DFT results

formula	space group	case	functional	remark	result
C14 Be2W	-	substitutional Ta impurity at the W site, 1 in 12	r²SCAN	-	ΔE_sub 0.21 eV
ordered RhAl0.125Ga0.875	No. 146	-	GGA-PBEsol	-	formation enthalpy -0.68 eV atom⁻¹
Ta3Nb2Au	P4/mmm	neutral Au vacancy, 24-atom cell, from the pure elements	MACE-MPA-0 (machine-learned potential)	-	formation energy 2.34 eV
Ag2ZnAsSe2S2	No. 5	-	BEEF-vdW	doubtful: it includes the strain energy of another functional's geometry	formation enthalpy -0.19 eV atom⁻¹